crystal	space group	theory	absorption of a small sphere in water (400 to 700 nm) [μm²/μm³]	absorption of a small sphere in water (700 to 1350 nm) [μm²/μm³]
cubic Co3CdN	Pm-3m	DFT (r2SCAN)	16	4.8
cubic Ca3Co4P4	I-43m	DFT (r2SCAN)	19	4.6
Y2Pt3Al	P63/mmc	DFT (r2SCAN)	16	4.5
Ca2Pd2Pt	C2/c	DFT (r2SCAN)	19	6.5
tetragonal YNiSi	I41md	DFT (r2SCAN)	32	5.7
Pt6Zn5In	Immm	DFT (r2SCAN)	21	5.9
rhombohedral Y3MgAl8	R3m	DFT (r2SCAN)	11	4.4
CaMg11Al	C2/m	DFT (r2SCAN)	7.9	2.0
hexagonal Sc2AgZn6	P6/mmm	DFT (r2SCAN)	16	5.3
monoclinic MgCuAl3	P21/m	DFT (r2SCAN)	6.2	1.7
monoclinic Y4PtAsSe2	P2/m	DFT (r2SCAN)	11	16
tetragonal Sr2Mg4AlSn3	P-4m2	DFT (r2SCAN)	10	7.6
tetragonal NaAg2Cd4	I4/mmm	DFT (r2SCAN)	15	2.4
cubic V6AlSn	Pm-3	DFT (r2SCAN)	11	4.1
cubic Sr5Ir6O18	Im-3	DFT (r2SCAN)	7.7	17
orthorhombic BaCa2Zn4	Immm	DFT (r2SCAN)	38	5.6
Pd7ZnSb2As2	I4/mmm	DFT (r2SCAN)	17	3.6
rhombohedral Mg4Ag2Zn	R-3m	DFT (r2SCAN)	11	3.4
monoclinic Sr4PtN	C2/c	DFT (r2SCAN)	26	14
NiPt2Zn8	Immm	DFT (r2SCAN)	18	3.6
Co3ZnAl2	P4/mmm	DFT (r2SCAN)	19	6.2
orthorhombic BaAlSn	Pnma	DFT (r2SCAN)	13	6.3
hexagonal Mg3CoAl3Si2	P-62m	DFT (r2SCAN)	7.6	2.7
PdCu5Zn2	Pbam	DFT (r2SCAN)	25	2.4